DFT results

crystal  symmetry  system  theory  remark  result
BeSiAsP  I2_12_12_1, #24  (011) surface plane, terminated by a half-occupied layer of As over Be  DFT (r2SCAN)  -  surface energy per unit area 1.27 J/m^2
H-type lanthanum pyrosilicate  -  C substitutional on O (CO), site 2i at 0.3 0.9 0.98, in the growth that favours it most  r2SCAN with HSE06 band edges  further charges may be stable  E_form (EF at midgap) 3.53 eV
Ca5(BO3)3F  Cm  F vacancy  r2SCAN with HSE06 band edges  -  (+/0) thermodynamic transition level above the valence band edge 3.44 eV; (+/0) thermodynamic transition level below the conduction band edge 2.60 eV; (0/-) thermodynamic transition level above the valence band edge 5.13 eV; (0/-) thermodynamic transition level below the conduction band edge 0.92 eV
orthorhombic NbSrO3  -  (010) surface plane, terminated by SrO over O and, on the other side, terminated by O over Nb  DFT (r2SCAN)  -  surface energy averaged over both terminations 1.31 J/m^2; mean tensile surface stress averaged over in-plane directions 1.6 N/m